Computed values

Q: What does r²SCAN give for CaPtInSn (Cmc2$_1$)?
A: The quadrupole coupling size (In) is 165 MHz, the highest NQR line (In) is 27.4 MHz, the field gradient Vzz (Sn) is 10.3 ×10²¹ V/m² and the field gradient's asymmetry (Sn) is 0.16.

Task: estimate the r2SCAN+rVV10 result for Fr$_2$AuOH (P2$_1$/m).
Answer: hole mass (along b) 0.79 m_e, hole mass (at 10° from a) 0.82 m_e and hole mass (at 10° from the normal to the ab plane) 2.0 m_e

Q: What does r²SCAN give for GaCr$_5$Se$_8$ (F$\bar{4}$3m)?
A: The states at the Fermi level per eV per atom of its element (Ga 4s) is 0.012, the states at the Fermi level per eV per atom of its element (Ga 4p) is 0.005, the states at the Fermi level per eV per atom of its element (Cr 3d) is 0.073 and the states at the Fermi level per eV per atom of its element (Se 4p) is 0.029.

Q: What does r²SCAN give for Cu2MnSiS4 (Pmn21)?
A: The electron density of states mass is 4.3 m_e, the effective density of conduction states at 300 K is 2.2e+20 per cm³, the distance to the next conduction band of its spin is 0.07 eV, the hole mass is 1.7 m_e, the hole density of states mass is 1.8 m_e and the effective density of valence states at 300 K is 6.1e+19 per cm³.

Task: estimate the GW (G0W0@r2SCAN) result for Ca$_6$HfO$_8$ (Fm$\bar{3}$m).
Answer: theoretical least direct gap 6.99 eV, quasiparticle weight at valence top 0.78, quasiparticle weight at conduction bottom 0.84, theoretical band gap with spin-orbit coupling 6.95 eV and theoretical least direct gap with spin-orbit coupling 6.95 eV

Q: What does r²SCAN give for V2CrAl (P4/mmm)?
A: The theoretical band gap is 0.00 eV.

Task: estimate the r²SCAN result for Nb$_3$CrGa$_2$C$_2$ (P3m1) (remark: metallic, and in good metals electrons carry most of the heat).
Answer: bulk over shear modulus 1.74, longitudinal sound speed 6.46 km/s, transverse sound speed 3.69 km/s, mean sound speed 4.10 km/s, Debye temperature 507 K and minimum lattice thermal conductivity 1.3 W/(m K)

Task: estimate the r2SCAN+SOC result for KTlBr$_4$ (Pnna).
Answer: valence spin splitting 0.00 meV, valence spin splitting coefficient α 0.00 eV Å, conduction spin splitting 0.00 meV and conduction spin splitting coefficient α 0.00 eV Å

Q: What does r²SCAN give for K3ReH8 (I-42m)?
A: The mean electron effective mass is 1.80 m_e.

Q: What does r2SCAN+rVV10 give for Ca$_3$Bi$_2$ (P$\bar{3}$m1)?
A: The hole mass (in the ab plane) is 1.3 m_e and the hole mass (along c) is 0.13 m_e.

Task: estimate the r²SCAN result for Zr3BS2 (C2/m).
Answer: interband ε2 (0.5 eV) 69, interband ε2 (0.75 eV) 48, interband ε2 (1 eV) 24, interband ε2 (1.25 eV) 18, interband ε2 (1.5 eV) 13 and interband ε2 (2 eV) 12

Task: estimate the r²SCAN result for ScPt$_2$Cu (I4/mmm).
Answer: interband ε2 (3 eV) 17 and interband ε2 (5 eV) 12